DFT results

## Hf4PtZn in P4/mmm
r²SCAN results
electrical resistivity at 300 K: 41.5 micro-ohm cm

## ZrNiSn in P63mc
GGA-PBEsol results
remark: doubtful
electrical resistivity at 300 K: 40.3 micro-ohm cm

## Nb2TaMo3 in P4mm, No. 99
r²SCAN results
electrical resistivity at 300 K: 6.8 micro-ohm cm

## TiCoSi in P-62m, No. 189
GGA-PBEsol results
electrical resistivity at 300 K: 98.0 micro-ohm cm

## HfAuZnIn in F-43m
GGA-PBEsol results
remark: doubtful: two programs disagree under PBEsol
electrical resistivity at 300 K: 50.6 micro-ohm cm

## CaScSe2 in R-3m, No. 166, in the CaYSe2 lattice
r²SCAN results
electrical resistivity at 300 K: 45.4 micro-ohm cm

## Ta5Sn in Cmmm, No. 65
GGA-PBEsol results
electrical resistivity at 300 K: 40.5 micro-ohm cm

## SiAs in I4mm, No. 107
r²SCAN results
electrical resistivity at 300 K: 5.9 micro-ohm cm

## Mo6PtCu in Pm-3
r²SCAN results
electrical resistivity at 300 K: 41.9 micro-ohm cm

## SrCu in R-3m
r²SCAN results
electrical resistivity at 300 K: 11.1 micro-ohm cm

## CaAg2In in Fm-3m, No. 225, in the YAg2In lattice
GGA-PBEsol results
electrical resistivity at 300 K: 17.6 micro-ohm cm

## SrAgLiSi2 in I-4m2, No. 119
GGA-PBEsol results
electrical resistivity at 300 K: 14.6 micro-ohm cm